DFT results

- calcium ruthenium oxide (Ca₂Ru₃O₈) in C2/m, monoclinic: MACE-MPA-0 (machine-learned potential) average volume per atom 12.8 Å^3/atom
- HfNiGe in P63mc, (10-10) surface, 10.6 Å film: GGA-PBEsol DOS within ~0.2 eV of EF 0.637 states/eV per atom
- SnPS3 in P21/c: rMS-RPBEl computed max. energy gap near EF 1.911 eV, computed occupied-unoccupied gap 1.911 eV
- MAX-phase V₂GaC, Hg replacing Ga, sublattice concentration 1/8: GGA-PBEsol substitution energy E_sub 1.04 eV